## O6 Pb2 Sn1 Zr1 [R3m, rhombohedral], at 7.5 GPa
DFT (PBE) results
remark: doubtful: it includes the strain energy of another functional's geometry
H − H(Fm-3m): -18.02 meV atom⁻¹